Computed values

Formula & Symmetry & System & Functional & Remark & Result \\
\hline
Ba3TiO5 & P4/mmm & - & DFT-r2SCAN & - & volume 17 Å³ per atom \\
AlHf6Ge13O38(AsO4) & P1 & - & DFT-r2SCAN & - & volume 14 Å³ per atom \\
S$_6$O$_{17}$ & P1, #1 & - & DFT-r2SCAN & - & formation energy -1.1 eV per atom \\
SrNb7Mo2NS17 & Cm & - & DFT-r2SCAN & - & magnetic moment 0.0 μB per atom \\
O7 Pb1 Sm2 Zr1(201) surface & P-4m2, no. 115 & - & DFT-r2SCAN & may be polar & surface energy 1.2 J/m² \\
Cr$_2$W$_2$O$_9$ (chromium tungsten oxide) & R$\bar{3}$c, #167 & - & r2SCAN+U & - & volume 11 Å³ per atom \\
CsRuIr$_2$As$_3$ (cesium ruthenium iridium arsenide) & C2, #5 & (001) face & the study of adsorption in BEEF-vdW (on RPBE's structures) & - & spread of the adsorption energy of CO over BEEF-vdW's ensemble 0.20 eV \\
Ni$_9$Be$_2$Ge$_4$ (nickel beryllium germanide) & I$\bar{4}$2m, #121 & - & DFT-r2SCAN & - & density 8.34 g/cm³; energy above competing phases 23 meV/atom; cohesive energy 4.63 eV/atom; states at Fermi level 0.46 per eV per atom \\
Li$_5$CuS$_3$ (lithium copper sulfide) & Imm2, #44 & - & DFT-HSE06 & - & computed least direct gap 3.56 eV; density 2.41 g/cm³; energy above competing phases 4 meV/atom \\
Cu$_2$(SeO$_2$)(SeO$_4$)$_2$ & P1, #1 & - & r2SCAN+U+rVV10 & - & formation energy -0.7 eV per atom \\
RbReO$_4$ (rubidium rhenium oxide) & I4$_1$/a, #88 & - & a fit to the RPA's screening (on r2SCAN's bands) & - & inverse range of the screening 1.33 Å⁻¹ \\
PbCeTh2O8 & P4/mmm & - & DFT-HSE06 & - & computed least direct gap 0.78 eV \\